beta-trisilicon tetranitride, optimized at 4 GPa from an initial P63/m cell by GFN1-xTB (tight binding) -> enthalpy relative to the I-43d structure -83.63 meV/atom